When the etch step (*GeH)(*Si)2Si(OH) + HBr(g) → (*Si)2SiBr(OH) + *GeH2 (HBr breaking the Si-Ge dimer bond) on Si0.5Ge0.5(100) with an Si-OH and an Ge-H end to every dimer, on alternate sides of the row (one Si whose initial neighbour distances are O 1.66, Si 2.35, Si 2.37, Ge 2.47 Å, in a 1.22 nm² cell) is calculated with r²SCAN+rVV10 (remark: one random arrangement of the alloy), the length of the new Si-Br bond in the product is 2.26 Å and the length of the new Ge-H bond in the product is 1.52 Å.